Crystal, Space group, System, Functional, Remark, Result
BaSrInGaO₅, Cm, -, B3LYP, doubtful: it includes the strain energy of another functional's geometry, energy of mixing from Ba2InGaO5 and Sr2InGaO5 in the Ima2 structure 10.12 meV/atom
MnVSn2Se8, P-1, -, r2SCAN, not the ground state; doubtful: it includes the strain energy of another functional's geometry, energy of mixing from MnSnSe4 and VSnSe4 in the C2/m structure 4.140 meV/atom
Na2US3, C2/m, "(010) surface, 11.9 Å film", MACE-MPA-0 (machine-learned potential), -, surface energy 0.94 J/m2
Zr₂VMo₂Ir, Cmcm, -, PBEsol, -, volume 16.9 Å³/atom
hafnium triselenide, P2₁/m, "chromium substituting for hafnium (Cr(Hf)), sublattice concentration 1/8", PBEsol, doubtful: it includes the strain energy of another functional's geometry, substitution energy 3.54 eV
InGa₃BP₅(11-20) slab, R3m, 5.7 Å thick film, HSE06, "doubtful: the cells may differ in a second way, such as a distortion that only some of them made, so their differences needn't come from the stated change", electron affinity 4.53 eV
MgCd2Zn2Se5, R3m, "(11-20) surface, 4.1 Å film", HSE03, -, calculated smallest direct gap 2.988 eV
Ti3PN, Cmcm, "(110) surface, 12.1 Å film", r2SCAN, -, work function 3.78 eV